Simulation summary

hexagonal Al5C3N in #194, Si substituting for N (Si_N) by r2SCAN with HSE06 band edges → N_unpaired (q = +3) 0.00, N_unpaired (q = +2) 1, N_unpaired (q = +1) 0.00, N_unpaired (q = 0) 1, N_unpaired (q = -1) 0.00